Simulation summary

Crystal & Space group & System & Functional & Remark & Result \\
\hline
reaction Si(OH)2(NH2)(N(SiH3)2) + H2O2 = Si(OH)2(NH2)(OOH) + SiH3(NHSiH3) (aqueous, as written) & - & undissociated molecules at 1 mol/L in pure water, no explicit solvent & ωB97M-V/C-PCM//B3LYP-D4 & checked against only a few measurements & Gibbs free energy of reaction at 25 °C -22.0 kJ/mol \\
gaseous MoO2(OMe)2 & - & name: dimethoxodioxomolybdenum & binary-encounter-Bethe (BEB) theory on G0W0 levels//ωB97X-D3(BJ) & not checked against measurements & maximum total electron-impact ionization cross section 16.9 Å²; electron energy at the peak of the ionisation cross section 88 eV \\
carbon-doped AlSb (F-43m) with a dopant concentration of 5.4×10²⁰ atoms/cm³ (3.12% of the aluminum replaced) & - & periodic array of neutral dopants, at the undoped r2SCAN+rVV10 lattice, site symmetry -43m & r²SCAN & not checked against measurements & average distance from C to its nearest neighbors 2.354 Å; C displacement from the substitutional site 0.00 Å; ⟨d_NN⟩ of the replaced atom in the pure host 2.667 Å \\
SiH4 on the Si-terminated RhSi(011) surface (MnP type, axes b < a < c) with a precoverage of 8.8 Cl per nm² & - & 1.58 nm² cell & r²SCAN+rVV10//rev-vdW-DF2 & the same calculation in rev-vdW-DF2 missed its lab check on clean surfaces; it binds differently on the clean surface & E_ads − E_ads(clean surface), positive if weaker 0.30 eV \\
missing O atom near the interface of amorphous La2O3 with amorphous HfO2 & - & 5.4 Å into the amorphous HfO2 from interface 1, total charge +1, reaction: H in the O vacancy → the vacancy + H on a nearby anion & HISS + transition-state theory with a kT/h prefactor & one path at one site in one model; a higher saddle may be missing; not checked against measurements & base-10 logarithm of the zero-point-corrected forward rate in s⁻¹ at 125 °C -32.4; base-10 logarithm of the zero-point-corrected forward rate in s⁻¹ at 400 °C -13.7; decadic logarithm of the ZPVE-corrected rate constant of the reverse reaction in s⁻¹ at 125 °C 3.6; decadic logarithm of the ZPVE-corrected rate constant of the reverse reaction in s⁻¹ at 400 °C 7.6 \\
β-gallia & C2/m & magnesium–vacancy defect pair (Mg_Ga–Va_Ga), on the Ga site with 4 O neighbours at a mean 1.84 Å and the Ga site with 6 O neighbours at a mean 2.00 Å, net spin 2 μB at charge -2 and 1 μB at charge -3, in a metastable form at charge -3 & HSE & the pair isn't bound at some charges; the host also self-traps holes; its two charges lie on unlike sites; such values missed their lab check & luminescence band width at 0 K for capture of a hole by the defect with charge -3 0.55 eV \\
a-In2O3 & - & In atom (bonded to 6 O at 2.11 to 2.35 Å) (the lower in coupling of 2 such), defect-free, quenched sample 5 & HSE06 on r²SCAN geometries & such values missed their lab check, which had only other elements; a learned potential made the glass & ¹¹⁵In quadrupolar coupling constant C_Q -129 MHz \\
bare Al(111) & - & band of the Al-C stretch of CH3 bonded to Al (one mode per cell) at the reacting site after the step SiMe3* → SiMe2* + Me* (earlier: SiMe3(NMe2) dissociates at its bond to NMe2), 1.1 nm² cell & GGA-PBEsol & not checked against measurements; the product may have lower forms & infrared intensity per cell for polarization perpendicular to the surface 4.6 km/mol \\
Hf0.5Zr0.5O2 (polar orthorhombic, No. 29) doped with Ba and Ta on 3.12% and 6.25% of the cation sites respectively & - & stress-free, one quasi-random Zr15Hf14Ta2BaO64 cell & LDA & - & tr(ε^S)/3 (static, relative) 24.1; static dielectric constant along the long a axis at fixed strain 21.4; ε_22^S (static) 27.0; clamped static relative permittivity along the polar axis c 24.0 \\
isolated Au adatom on graphene under 3% biaxial tensile strain & - & - & r²SCAN+rVV10 & - & d(ad–C), shortest, most stable site 2.29 Å; height above the topmost atom of the clean surface at the most stable adsorption site 2.40 Å; Bader charge at the most stable site -0.06 e; size of the adatom's Hirshfeld spin moment at its lowest-energy binding site 0.76 Bohr magnetons \\
SiO2/4H-SiC(1-100) interface & - & C atom (bonded to 1 O at 1.52 Å and 3 Si at 1.89 to 1.93 Å; 2.1 Å from the defect's centre; 0.3 Å into the 4H-SiC from the interface) at interstitial H (charge +1; 1.3 Å into the amorphous SiO2 from the interface) in a stack & r²SCAN ΔSCF on HSE06 geometries & atoms' shifts narrowly missed their lab check; one small model of the interface & ΔBE(C 1s) vs. the interior average of defect-free 4H-SiC 2.77 eV \\
the reaction 2 Ni(iPr-amd)2(g) + 1/2 Si2Cl6(g) + 15/2 H2(g) → Ni2Si(s) + 4 CH3CH(CH3)NCHCH3(g) + 4 CH3CHCH2(g) + 3 HCl(g) + 4 NH3(g) & - & iPr-amd: N,N'-diisopropylacetamidinate & ωB97M(2) with measured sublimation enthalpies and rev-vdW-DF2's formation energy of the solid & the same calculation in ωB97M-V missed its lab check & Δ_rH(298 K) 0.33 eV \\
Ta2AlC & P63/mmc & B trapped at a vacancy of Ta & PBEsol on rescaled r²SCAN geometries & not checked against measurements; the lowest interstitial has a host atom off its site, which may take a high barrier to reach; in the undisturbed crystal it would dissolve less, bind to vacancies more strongly and perhaps move faster; a site further from the vacancy may bind it more & log10 of the vacancy concentration per host atom required to trap 50% of the B at 100 °C -9.3; log10 of the vacancy concentration per host atom required to trap 50% of the B at 400 °C -5.7; log10 of the vacancy concentration per host atom required to trap 50% of the B at 800 °C -4.1 \\
pristine (-111) facet of m-HfO2 & - & O atom (bonded to C, and to Hf of the surface) of intact adsorbed EtCOOH, coverage 0.76 per nm² & r²SCAN+rVV10 & at best metastable, as a reacted form is lower; a bond of the surface opens & length of the O–C bond 1.33 Å; O–Hf bond length to the surface 2.03 Å; vertical distance above the highest heavy atom of the adsorbate-free surface 0.7 Å \\
aqueous-phase reaction of H3PO4, aided by H3O⁺, with the silicon nitride model compound Si(NHSiH3)2(NH2)-NHSiH3 to break the Si–N bond & - & 3 further explicit waters, etchant at 1 mol/L, its parts already together, associative path & LC-ωPBE-D3(BJ)/SMD//B3LYP-D4 & this method missed its lab check; the change with temperature is unreliable; ωB97M-V's Si-N barriers are far below those from measured etch rates & per-bond log10 TST rate (rate in s⁻¹) for 1 M preassociated etchant at T = 80 °C 6.9; per-bond log10 TST rate (rate in s⁻¹) for 1 M preassociated etchant at T = 160 °C 7.6 \\
(101) surface of α-cristobalite SiO2 with 4.9 Q³ silanols/nm² & - & band of the Si-O stretch of O bonded to Si and Zr (one mode per cell) at the reacting site before the step Zr-O-H* + HfCl4 → Zr-O-HfCl3* + HCl (earlier: ZrCl4 binds at O-H and loses Cl as HCl, then H2O replaces the grafted group's Cl with OH, releasing HCl (three times)), 1.6 nm² cell & GGA-PBEsol & not checked against measurements; rough, from few k-points & IR band intensity per simulation cell (sum over both field directions parallel to the surface) 80 km/mol \\
C2 adsorbed on Si-terminated NbSi2(10-12) precovered with 11.7 Si per nm² & - & 1.53 nm² cell & rev-vdW-DF2 & the surface itself rearranges; the layer rearranges into a lower form than its reference & sum of net atomic Bader charges over the adsorbate -2.76 e; Δφ on adsorption -0.13 eV; highest unscaled harmonic adsorbate frequency ω_max 1174 cm-1 \\
surface reaction Mo(CH2CHCHCH2)3_ads → Mo(CH2CHCHCH2)2(CH2CHCCH2)_ads + H_ads on Mo(110) with 1.7 × 10¹⁴ cm⁻² of preadsorbed CH2CHCHCH2 & - & 1.75 nm² cell & harmonic transition-state theory on r²SCAN+rVV10//rev-vdW-DF2 & the same calculation in rev-vdW-DF2 missed its lab check on clean surfaces' barriers; may be too fast, as any rise to the separated fragments isn't counted & base-10 logarithm of the forward reaction rate constant in s⁻¹ at 200 °C 6.3; base-10 logarithm of the forward reaction rate constant in s⁻¹ at 300 °C 7.5; base-10 logarithm of the forward reaction rate constant in s⁻¹ at 400 °C 8.3 \\
monoclinic HfO2(001) on amorphous SiO2 & - & Hf atom (bonded to 5 O at 2.07 to 2.31 Å and 1 Hf at 3.16 Å; 1.8 Å from the defect's centre; 1.6 Å into the monoclinic HfO2 from the interface) at an O vacancy (charge -1; spin moment 1 μB; 0.8 Å into the monoclinic HfO2 from the interface) in a stack & PBEsol ΔSCF on HSE06 geometries & atoms' shifts narrowly missed their lab check; one small model of the interface; the mean of any spin-split line; the frozen core made Hf's shifts 21% too large in test molecules & Hf 4f chemical shift relative to the same atom in the absence of the defect -1.14 eV \\
gaseous As(SiH3)3 & - & name: tris(silyl)arsine & binary-encounter-Bethe (BEB) theory on G0W0 levels//ωB97X-D3(BJ) & not checked against measurements & total electron-impact ionization cross section at 70 eV 18.3 Å²; total electron-impact ionization cross section at 100 eV 16.7 Å²; total electron-impact ionization cross section at 200 eV 12.1 Å²; total electron-impact ionization cross section at 500 eV 6.63 Å²; total electron-impact ionization cross section at 1000 eV 3.90 Å² \\
rutile germanium oxide & - & substitutional tungsten impurity at the germanium site (W_Ge), charge +2, no free-carrier scattering, 1e20 defects/cm³, averaged over directions & PBEsol (partly with r²SCAN force constants) + T-matrix and Boltzmann transport & the same calculation in r2SCAN missed its lab check on dopants that give free carriers; the defect's scattering is probably a little low; rough, as a distortion around the defect is nearly unstable & lattice thermal conductivity at room temperature with defect scattering from force-constant changes only 35.9 W/m-K \\
AlCl3F adsorbed on the Al-terminated Al3Ta(110) surface pre-covered by 8.6 F nm⁻² & - & 1.4 nm² cell & rev-vdW-DF2 & this method missed its lab check on clean surfaces; the surface itself rearranges; an adsorbed state may be short-lived; it binds differently on the clean surface & E_ads − E_ads(clean surface), positive if weaker 0.60 eV \\
aqueous [Sc(NO3)(OH)(H2O)4]⁺ & - & distorted pentagonal bipyramidal, singlet, ligand bound by 2 O; ligand, in any protonation state: nitrate & B3LYP-D4/C-PCM with no outer waters & - & length of the O–H bond to the most positive H atom 0.971 Å; ZPVE 327.2 kJ/mol; ligancy of Sc 7 \\
zircon-type ZrSiO4 & - & aluminum–vacancy defect pair (Al_Si–Va_O), charge +2, spin 1/2, about C1 symmetry, nucleus: Zr with 8 O at 2.13 to 2.32 Å, 4.73 Å from the atom with the most spin & PBEsol on HSE06 geometries & the isotropic part lacks core polarization & anisotropic component (A∥ − A_iso)/2 of the ⁹¹Zr hyperfine tensor -0.64 MHz \\
O adsorbed at 7.2 per nm² on Cl-terminated Ge(111) (one Cl on each top Ge) & - & reaction O(g) → O(surface), 1.25 nm² cell & r²SCAN+rVV10 & this method missed its lab check on metals; a rebuilt layer, which a real surface needn't reach & cumulative average reaction energy up to this coverage, starting from zero -5.10 eV \\
pristine Ru(0001) & - & ordered monolayer of the thiol C18H38S (R-SH → RS* + ½ H2, R = octadecyl) & rev-vdW-DF2 & not checked against measurements; a small difference, which magnifies errors & ΔE per added molecule (3.97 → 4.54 molecules/nm², ΔE < 0 favorable) -3.7 eV; ΔE per added molecule (4.54 → 5.29 molecules/nm², ΔE < 0 favorable) -2.9 eV \\
TiO2 (α-PbO2 prototype, 16 f.u.) with 1 Be-for-Ti and 2 Sb-for-Ti substitutions & - & lowest arrangement found, stress-free & GGA-PBEsol & the same calculation in r2SCAN+rVV10 missed its lab check; the rutile cell is partly reconstructed; the rutile cell can't hold a distortion that may lower it; the α-PbO2-type cell is partly reconstructed; these methods wrongly put other TiO2 phases below rutile; the α-PbO2-type cell's phonons weren't tested & relative phase energy E − E(rutile) 0.6 meV per formula unit \\
CH3CCHC(CH2)O* dissociating to CH2CCHC(CH2)O* + H* on Al/Cu-terminated η2-CuAl(001) (b < c < a) & - & - & harmonic transition-state theory on r²SCAN+rVV10//rev-vdW-DF2 & the same calculation in rev-vdW-DF2 missed its lab check on barriers & base-10 logarithm of the forward reaction rate constant in s⁻¹ at 200 °C -1.0; base-10 logarithm of the forward reaction rate constant in s⁻¹ at 300 °C 1.3; base-10 logarithm of the forward reaction rate constant in s⁻¹ at 400 °C 2.9; log10 of the reverse reaction rate per site in s⁻¹ at unit coverages and 300 °C 4.5 \\
4H-carborundum & P63mc & substitutional beryllium impurity at the silicon site (Be_Si), 4H polytype, charge 0, spin 1, on the hexagonal site of Si, about Cs symmetry, nucleus: Be with 3 C at 1.77 to 2.06 Å, part of the defect, 2.06 Å from the atom with the most spin & HSE & - & ⁹Be hyperfine tensor principal value of least absolute size 3.98 MHz; ⁹Be hyperfine tensor principal value intermediate in absolute size 4.06 MHz; ⁹Be hyperfine eigenvalue with the largest magnitude 6.63 MHz \\
amorphous InGaZnO4 with 6.9 OH per nm² & - & O atom (in C4H13N2OTi; bonded to H and Ti; donating an H bond to O) of the adsorbed product of the step O-Ti(NMe2)3* + H2O → O-Ti(NMe2)2(OH)* + HNMe2 (earlier: Ti(NMe2)4 binds at O-H and loses NMe2 as HNMe2), coverage 0.86 per nm² & PBEsol ΔSCF on r²SCAN+rVV10 geometries & its lab check passed, but had no case like this; one small patch, and a learned potential made the glass; the surface is metastable, as it has a lower form; the product may have lower forms & E_B(O 1s) (adsorbate-free surface E_vac = 0, calibrated to one experimental line) 535.43 eV; ΔBE(O 1s) vs. the substrate peak 0.79 eV \\
the reaction CH3CH2OH* → CH3CH2O* + H* on Ir(111) precovered with 2.9 PF3 per nm² & - & 1.03 nm² cell & RPBE//rev-vdW-DF2 & not checked against measurements & reaction energy relative to isolated adsorbed species, without coadsorbate interactions 0.48 eV \\
CH3 adsorbed on Al-terminated γ-TiAl(110) precovered with 17.5 Al per nm² & - & 1.37 nm² cell & RPBE//rev-vdW-DF2 & the same calculation in rev-vdW-DF2 missed its lab check on clean surfaces & surface binding energy of the adsorbate, E_b (negative if bound) -1.81 eV; E_ads − E_ads(clean surface), positive if weaker -0.24 eV \\